{"compound": "ordered Zr₀.₂₅Ti₀.₇₅Te₂", "system": "point defect I_Te (next to 3 Ti) in a sheet, 1 in 24", "method": "PBEsol", "theoretical energy separation between the highest filled and lowest empty states [eV]": 0.000}
{"compound": "Ti₆Ga₂O", "space_group": "Fm3̄m, cubic", "system": "neutral point defect Oᵢ, 36-atom cell", "method": "MS-PBEl", "theoretical energy separation between the highest filled and lowest empty states [eV]": 0.000}
{"compound": "AlBiO₄", "space_group": "Cmmm, orthorhombic", "system": "neutral point defect V_Al, 24-atom cell", "method": "r2SCAN", "theoretical energy separation between the highest filled and lowest empty states [eV]": 0.000}
{"compound": "t-ZrO₂", "system": "point defect Ru_Zr, 1 in 16", "method": "PBEsol", "theoretical energy separation between the highest filled and lowest empty states [eV]": 0.209}
{"compound": "Sr₃IrO₆", "space_group": "R3̄, rhombohedral", "system": "point defect Cl_O (site 1 of 2), 1 in 24", "method": "r2SCAN", "remark": "not the ground state", "theoretical energy separation between the highest filled and lowest empty states [eV]": 0.147}
{"compound": "ordered HgS₀.₅Se₀.₂₅Te₀.₂₅", "space_group": "I4̄2m, tetragonal", "system": "point defect I_Te, 1 in 4", "method": "r2SCAN", "theoretical energy separation between the highest filled and lowest empty states [eV]": 0.000}
{"compound": "Bi3Te2S", "space_group": "P-3m1", "method": "optB88-vdW+U+SOC", "theoretical energy separation between the highest filled and lowest empty states [eV]": 0.021}
{"compound": "ordered Ta₀.₅Nb₀.₅P", "space_group": "C2, monoclinic", "method": "WC", "theoretical energy separation between the highest filled and lowest empty states [eV]": 0.000}